DFT results

Within GGA-PBEsol, Al$_{3}$Cu$_{3}$Ag [R3m] is found to have a volume per atom of 13.9 A^3/atom. In$_{2}$Au$_{5}$ [Cccm] was studied in r²SCAN+rVV10, where its formation energy equals -0.15 eV/atom. Within AM05, Pd2AuAl [P4/mmm] is found to have an electronic DOS in a window of about ±0.2 eV centered on the Fermi energy of 0.316 states/eV per atom, a mean Fermi speed of 8.179 10⁵ m/s, a G$_{Hill}$ of 51.93 GPa, a Young's modulus E in the Hill approximation of 141.3 GPa, a C$_{11}$ of 224.9 GPa and a C$_{12}$ of 127.5 GPa. Within DFT-LDA, Ir$_{3}$Ag$_{2}$Co$_{2}$ [Cm] is found to have an electronic DOS in a window of about ±0.2 eV centered on the Fermi energy of 1.242 states/eV per atom, a spin polarization near E$_{F}$ of -11.77 % and a maximum site-projected spin moment of 1.458 μ_B.